We ran HSE06@PBE on BaAl2SnO6 (R32) (at 4.5 GPa) and found that its theoretical band gap is 1.65 eV. We ran GGA-PBEsol on M'-yttrium tantalate (P2/c) (remark: doubtful: the k-points may have missed a band edge, or a crossing of bands) and found that its mean electron mass is 1.72 electron masses. We ran MACE-MPA-0 (machine-learned potential) on La2ScRuO6 (Fm-3m) and found that its volume is 13.0 Å³ per atom. We ran MACE-MPA-0 (machine-learned potential) on Fe2CoNi2 (R-3m) and found that its bulk modulus is 166 GPa. We ran r²SCAN on Y2ZnP2Br2 (R3m) (on the lattice of Y2CdP2Br2) (remark: doubtful) and found that its hole mass (harmonic mean over directions) is 8.953 m_e. We ran PET-MAD-S 1.6 (machine-learned potential) on ordered GaP0.5Sb0.5 (P-4m2) (+1.5% biaxial strain in the (001) plane) and found that its lowest optical phonon at the zone centre (negative if imaginary) is 80.04 cm⁻¹. We ran r²SCAN on TeSe3 (P4/mmm) (-0.8% uniaxial strain along [001]) and found that its mean transverse strain is 0.134 %. We ran PBE+U on LiFe3O2F6 (P21/c) and found that its largest spin moment on one atom is 4.350 μB. We ran HSE on aluminum chloride (C2/m) and found that its theoretical smallest direct gap is 6.662 eV. We ran GGA-PBE on BaHfN2 (R3m) and found that its mean electron mass is 0.38 electron masses. When ordered MoS0.25Se1.5Te0.25 (Pm) (+3% uniaxial strain along [010]) is calculated with PBE+D3(BJ), the energy relative to the unstrained cell is 8.572 meV/atom and the uniaxial stress, positive in tension is 4.514 GPa. When ordered Mg0.6Zn0.4O (C2/m) (+3% uniaxial strain along [001]) is calculated with rigid-ion Morse (force field), the energy relative to the unstrained cell is 7.315 meV/atom and the uniaxial stress, positive in tension is 8.469 GPa.